First-principles data

With DFT (r2SCAN), we obtain for an O atom (bonded to 3 Ga; 3.09 Å from the defect) at an O vacancy (charge +2; the missing O was bonded to 3 Ga and 1 Zn; nearest metals Ga at 1.9 Å, Ga at 2.3 Å, Zn at 2.5 Å, Ga at 2.8 Å and Ga at 3.0 Å) in amorphous gallium zinc oxide with an atomic Ga:Zn ratio of 5:1 (remark: such values missed their lab check; a learned potential made the glass; includes a lasting rearrangement of the glass) a NQCC C_Q for ¹⁷O of 6.58 MHz and an EFG tensor asymmetry of 0.37.
With DFT (r2SCAN), we obtain for an O atom (bonded to 1 In and 2 Ga; 2.75 Å from the defect) at interstitial H (charge +1; as a hydroxyl; nearest metals In at 2.4 Å, In at 2.4 Å, In at 3.0 Å, Ga at 3.1 Å and Ga at 3.1 Å) in amorphous In-Ga oxide (In:Ga = 2:1) (remark: such values missed their lab check; a learned potential made the glass) a NQCC C_Q for ¹⁷O of 5.84 MHz and an EFG tensor asymmetry of 0.35.
Calculations on an O atom (bonded to 2 In and 1 Ga; 2.83 Å from the defect) at an O vacancy (charge +2; the missing O was bonded to 3 Ga; nearest metals Ga at 1.9 Å, Ga at 2.1 Å, Ga at 2.4 Å, Ga at 3.1 Å and In at 3.3 Å) in amorphous indium gallium oxide with an atomic In:Ga ratio of 1:2 with DFT (r2SCAN) (remark: such values missed their lab check; a learned potential made the glass) yield a NQCC C_Q for ¹⁷O of 6.27 MHz and an EFG tensor asymmetry of 0.37.
Calculations on an O atom (bonded to 3 Ga; 3.28 Å from the defect) at an O vacancy (charge +2; the missing O was bonded to 2 Ga and 1 Zn; nearest metals Zn at 2.2 Å, Ga at 2.9 Å, Ga at 3.4 Å, Ga at 3.4 Å and Zn at 3.4 Å) in amorphous Ga-Zn oxide (Ga:Zn = 2:1) with HSE06 on r2SCAN geometries (remark: such values missed their lab check; a learned potential made the glass; includes a lasting rearrangement of the glass) yield a NQCC C_Q for ¹⁷O of 6.51 MHz.
With DFT (r2SCAN), we obtain for an O atom (bonded to 2 Ga and 1 Zn; 3.03 Å from the defect) at interstitial H (charge -1; as a hydroxyl; nearest metals Ga at 2.3 Å, Ga at 2.5 Å, Ga at 2.6 Å, Zn at 2.6 Å and In at 2.6 Å) in a-InGaZnO (In:Ga:Zn = 2:1:2) (remark: such values missed their lab check; a learned potential made the glass; metals trap two of the electrons, and in HSE06 such forms are almost never as stable as charge +1; includes a lasting rearrangement of the glass) a NQCC C_Q for ¹⁷O of 5.42 MHz and an EFG tensor asymmetry of 0.25.
With DFT (r2SCAN), we obtain for an O atom (bonded to 4 In; 3.31 Å from the defect) at interstitial H (charge -1; as a hydroxyl; nearest metals Ga at 2.3 Å, Ga at 2.4 Å, In at 2.8 Å, In at 3.0 Å and In at 3.1 Å) in amorphous indium gallium oxide with an atomic In:Ga ratio of 3:1 (remark: such values missed their lab check; a learned potential made the glass; it may ionize in a larger cell; metals trap two of the electrons, and in HSE06 such forms are almost never as stable as charge +1) a NQCC C_Q for ¹⁷O of -2.19 MHz and an EFG tensor asymmetry of 0.71.
With DFT (r2SCAN), we obtain for an O atom (bonded to 1 In, 1 Ga and 1 Zn; 3.60 Å from the defect) at interstitial H (charge +1; as a hydroxyl; nearest metals Zn at 2.4 Å, Ga at 2.5 Å, In at 2.6 Å, In at 2.8 Å and In at 2.9 Å) in a-InGaZnO (In:Ga:Zn = 4:1:1) (remark: such values missed their lab check; a learned potential made the glass) a NQCC C_Q for ¹⁷O of 5.88 MHz and an EFG tensor asymmetry of 0.77.
Calculations on an O atom (bonded to 2 Ga and 1 Zn at 1.84 to 1.97 Å) (the lower in coupling of 2 such) in amorphous gallium zinc oxide with an atomic Ga:Zn ratio of 1:1 (defect-free, melt-quenched sample 3) with LAK on r2SCAN geometries (remark: such values missed their lab check; a learned potential made the glass) yield a NQCC C_Q for ¹⁷O of 5.62 MHz.
Calculations on an O atom (bonded to 1 In and 2 Ga; 3.99 Å from the defect) (the lower in coupling of 2 such) at interstitial H (charge +1; as a hydroxyl; nearest metals Ga at 2.4 Å, Ga at 2.6 Å, Ga at 2.7 Å, In at 2.8 Å and In at 2.9 Å) in amorphous In-Ga oxide (In:Ga = 1:5) with DFT (r2SCAN) (remark: such values missed their lab check; a learned potential made the glass) yield a NQCC C_Q for ¹⁷O of 4.52 MHz and an EFG tensor asymmetry of 0.56.
With DFT (r2SCAN), we obtain for an O atom (bonded to 1 In, 1 Ga and 2 Zn; 3.24 Å from the defect) at interstitial H (charge -1; as H on metal; nearest metals In at 1.8 Å, In at 1.9 Å, Zn at 3.0 Å, In at 3.2 Å and Ga at 3.2 Å) in a-InGaZnO (In:Ga:Zn = 3:2:1) (remark: such values missed their lab check; a learned potential made the glass; usually not the lowest form at this charge; includes a lasting rearrangement of the glass) a NQCC C_Q for ¹⁷O of 2.27 MHz and an EFG tensor asymmetry of 0.39.
Calculations on an O atom (bonded to 2 In, 1 Ga and 1 Zn; 2.74 Å from the defect) at an O vacancy holding one H (charge +1; as H on metal; the missing O was bonded to 1 In, 1 Ga and 1 Zn; nearest metals In at 1.7 Å, Zn at 2.1 Å, Ga at 2.4 Å, In at 3.2 Å and In at 3.4 Å) in a-InGaZnO (In:Ga:Zn = 2:3:1) with HSE06 on r2SCAN geometries (remark: such values missed their lab check; a learned potential made the glass; includes a lasting rearrangement of the glass) yield a NQCC C_Q for ¹⁷O of -2.45 MHz.
With LAK on r2SCAN geometries, we obtain for an O atom (bonded to 3 In at 2.03 to 2.22 Å) in a-InGaZnO (In:Ga:Zn = 1:4:1) (defect-free, melt-quenched sample 4) (remark: such values missed their lab check; a learned potential made the glass) a NQCC C_Q for ¹⁷O of 3.43 MHz.